Within r²SCAN, Ag7 Ga1 (space group Fmmm, #69) is found to have a DOS near E_F (about ±0.2 eV) of 0.271 states/eV per atom.
Within MS2, ZrNb2Si2C5 (space group P3m1) is found to have a DOS near E_F (about ±0.2 eV) of 0.343 states/eV per atom.
Pb1 Se1 Te3 Zn3 (space group Amm2, #38) (in the HgZn₃SeTe₃ lattice) was studied in GGA-PBEsol, where its DOS near E_F (about ±0.2 eV) equals 0.243 states/eV per atom.
C1 Ti1 (space group P-6m2, #187) (in the MoC lattice) was studied in GGA-PBEsol, where its DOS near E_F (about ±0.2 eV) equals 0.217 states/eV per atom, its second-order elastic constant C11 equals 114.8 GPa, its second-order elastic constant C12 equals 470.7 GPa, its second-order elastic constant C13 equals 139.6 GPa, its second-order elastic constant C33 equals 548.1 GPa and its second-order elastic constant C44 equals -59.63 GPa.
Within GGA-PBEsol, Ge1 Hf3 Si2 Zr3 (space group P-62m, #189) (+0.5% isotropic strain within the (11-20) plane) (remark: doubtful) is found to have a DOS near E_F (about ±0.2 eV) of 0.602 states/eV per atom.
Within r²SCAN, Ag1 As1 Cu2 Se4 (space group I-42m, #121) (in the AgCu₂SbSe₄ lattice) is found to have a DOS near E_F (about ±0.2 eV) of 0.149 states/eV per atom, a VRH shear modulus G of 21.14 GPa, a VRH Young's modulus of 55.17 GPa, a second-order elastic constant C11 of 65.63 GPa, a second-order elastic constant C12 of 39.57 GPa and a second-order elastic constant C13 of 37.82 GPa.
Co1 Cu3 Ti4 (space group I4mm, #107) (+1.6% isotropic strain within the (001) plane) was studied in MGGAC, where its DOS near E_F (about ±0.2 eV) equals 0.805 states/eV per atom.
Au1 Fe2 Mo1 N1 (space group P4/mmm, #123) was studied in LAK (remark: doubtful), where its DOS near E_F (about ±0.2 eV) equals 0.676 states/eV per atom, its spin polarization near the Fermi level equals -56.88 % and its largest atomic spin magnetic moment equals 3.092 μ_B.
Al3 Ga1 Pd2 Sc3 (space group P-6, #174) was studied in r²SCAN, where its DOS near E_F (about ±0.2 eV) equals 0.546 states/eV per atom.
GdCuO3 (space group R-3c) was studied in WC, where its DOS near E_F (about ±0.2 eV) equals 0.248 states/eV per atom, its spin polarization near the Fermi level equals -1.73 % and its largest atomic spin magnetic moment equals 6.899 μ_B.
Within rSCAN, W2C (space group P-31m) is found to have a DOS near E_F (about ±0.2 eV) of 0.550 states/eV per atom.
Within r²SCAN, B2 TiRu (space group Pm-3m, #221) is found to have a DOS near E_F (about ±0.2 eV) of 0.232 states/eV per atom, a mean carrier speed at the Fermi energy of 6.952 10⁵ m/s, a VRH shear modulus G of 119.0 GPa, a VRH Young's modulus of 304.7 GPa, a second-order elastic constant C11 of 456.1 GPa and a second-order elastic constant C12 of 118.3 GPa.